Task: estimate the HSE06 result for the point defect Ti_Zr in m-ZrO₂ (μi = μi(pure element) for every species) (remark: a hybrid suits this metal reservoir poorly; not checked against measurements).
Answer: ΔHf (EF = E_VBM + Eg/2) 1.76 eV, ground-state defect charge for EF − EV = Eg/2 0.00 e, defect formation energy ΔHD,q (q = 0, EF = EV) 1.76 eV, defect formation energy ΔHD,q (q = -1, EF = EV) 5.51 eV and defect formation energy ΔHD,q (q = -2, EF = EV) 10.66 eV

Task: estimate the HSE06 result for the point defect N_Sb in cubic AlSb.
Answer: maximum stable charge state, q_max 0.00 e

Task: estimate the r2SCAN+rVV10 result for polar orthorhombic (Pca21) ZrO₂ with La on 6.25% of the cation sites and compensating vacancies on 1.56% of the O sites ((001) film, εxx = εyy = +1%, single SQS cell (Zr₃₀La₂O₆₃)).
Answer: mean Born charge of lanthanum 4.30 e, mean Born charge of zirconium 5.35 e and mean Born charge of oxygen -2.68 e

Q: What does r2SCAN give for an O atom (bonded to 2 Ga and 2 Zn at 1.87 to 2.15 Å) in a-GaZnO (Ga:Zn = 2:1) (sample 1, generated by quenching, no defect introduced) (remark: such values missed their lab check; a learned potential made the glass)?
A: The ¹⁷O quadrupolar coupling constant C_Q is 2.06 MHz and the EFG asymmetry parameter η is 0.83.

Task: estimate the transition-state theory on rev-vdW-DF2//r2SCAN+rVV10 result for the reaction Mo(PhEt)2 → C16H19Mo* + H* (by C-H scission; Mo(PhEt)2 = bis(ethylbenzene)molybdenum) at a full inhibitor layer of 3-hexyne (bound by hexyne → C6H9* + ½ H2; 3.3 per nm²) on bare Mo(110) (1.54 nm² cell, gas at 10 Pa) (remark: not checked against measurements; with estimated vibrations).
Answer: Arrhenius parameter Ea for the rate constant from the adsorbed state at 250 °C 1.88 eV, decadic logarithm of the rate coefficient in s⁻¹ for reaction out of the adsorbed state at 250 °C -5.7 and log10 of the back-reaction rate constant in s⁻¹ at 250 °C 5.4

Q: What does CCSD(T)//ωB97X-D3(BJ) give for the gas-phase dissociative electron attachment e⁻ + Co(acac) → Co + acac⁻ (acac: acetylacetonato) (remark: not checked against measurements)?
A: The thermodynamic threshold energy at 0 K is 1.34 eV.

Q: What does HSE06-D3(BJ)//r2SCAN+rVV10 give for the reaction Hf* + NbF5(g) → [1 Nb in Hf's place, with 1 F adsorbed]* + HfF4(g) at a top Hf atom (originally bonded to 6 O) on adsorbate-free m-HfO₂(1̄11) (1.31 nm² slab cell) (remark: not checked against measurements)?
A: The reaction energy ΔE of the surface conversion is -0.76 eV.

Q: What does HSE06+rVV10 on r2SCAN+rVV10 geometries give for isolated Zr atom on a suspended pristine 1T-PtS₂ monolayer (initial adsorption site, periodic layer of 48 atoms per supercell)?
A: The top filled electronic level, measured from the vacuum level on the side where the atom sits is -5.62 eV and the bottom empty electronic level, measured from the vacuum level on the side where the atom sits is -4.40 eV.

Q: What does r2SCAN+rVV10 give for Hf(OEt)4 adsorbed on amorphous Si3N4 with 4.3 NH2 and 4.3 NH per nm² (not dissociated, surface concentration 0.43E14 cm-2) (remark: one small patch, and a learned potential made the glass; the surface is metastable, as it has a lower form)?
A: The shortest bond from adsorbate Hf to surface N is 2.25 Å, the shortest bond from adsorbate O to surface Si is 1.82 Å, the shortest hydrogen bond donated by surface N-H groups, H···O distance is 2.12 Å, the largest change in Hf-O bond length on adsorption is 0.307 Å and the largest change in C-O bond length on adsorption is 0.034 Å.

Q: What does scalar-relativistic ωB97M-V give for a neutral Te atom interacting with a neutral Hf atom in vacuum (lowest electronic state found, unrestricted calculation) (remark: unlike r2SCAN's)?
A: The net unpaired electron count at an internuclear distance of 0.4 Å is 2.

Q: What does LDA give for SrZrO₃ in its perovskite form (film orientation: (111), biaxial strain: +2%, SG: P21/c, axes: pseudocubic a ≤ b ≤ c, T: 0 K, single domain, constant strain) (remark: not checked against measurements)?
A: The smallest principal static dielectric constant εs,min is 32.6, the intermediate principal value of the static permittivity tensor is 35.9 and the largest principal zero-frequency dielectric constant is 41.9.

Task: estimate the rev-vdW-DF2 result for H₂O* dissociation into OH* and H* on Al-terminated RuAl(100) with 20.5 preadsorbed O atoms per nm² (slab cell with a surface area of 1.07 nm²) (remark: this method missed its lab check on clean surfaces' barriers; the surface itself rearranges; the layer has a lower arrangement that the search missed; the barrier may be too high, as the path starts above the reactants' lowest state; the layer rearranges into a higher form than its reference, and a lower one may exist; may include a further rebuilding of the surface).
Answer: transition-state energy relative to the adsorbed reactant 2.16 eV

Task: estimate the LAK on r2SCAN geometries result for a Ga atom (bonded to 4 O at 1.84 to 1.87 Å) in amorphous InGaZnO4 (defect-free, quenched sample 1) (remark: such values missed their lab check; a learned potential made the glass).
Answer: NQCC C_Q for Ga-71 -8.0 MHz

Q: What does transition-state theory on ωB97M-V//r2SCAN+rVV10 give for tetrakis(ethylmethylamido)hafnium adsorbed on a-Si₂N₂O with mixed termination (1.7 NH₂ + 3.4 OH + 3.4 NH per nm²) (lateral cell area 1.18 nm², under 10 Pa of gas) (remark: not checked against measurements; crowded by its periodic images; one patch of a glass that a learned potential made; the slab has a lower form)?
A: The log10 of the equilibrium site occupancy (fraction of sites) by the intact molecule at 250 °C, neglecting reactions is -5.8.

Q: What does CCSD(T)//PBE0-D3(BJ) give for the gas-phase reaction InH2(NEt2) → InH2(NHEt) + C2H4 (remark: not checked against measurements)?
A: The one-step activation enthalpy at 298 K is 270.8 kJ mol⁻¹.

Q: What does HSE06 on r2SCAN geometries give for an O atom (neighbours In at 2.03 Å (which has 4 O), Zn at 2.13 Å (4 O), Zn at 2.13 Å (4 O), In at 2.44 Å (6 O); 2.6 Å from the defect) at an O vacancy holding one H (charge +1; as H on metal; the missing O was bonded to 3 In and 1 Zn; nearest metals Zn at 1.9 Å, In at 2.2 Å, In at 2.3 Å, In at 2.7 Å and Zn at 3.6 Å) in a-In–Ga–Zn–O with cation ratio In:Ga:Zn = 1:1:2 (remark: such values missed their lab check; a learned potential made the glass; includes a lasting rearrangement of the glass)?
A: The ¹⁷O quadrupolar coupling constant C_Q is -3.76 MHz and the EFG asymmetry parameter η is 0.39.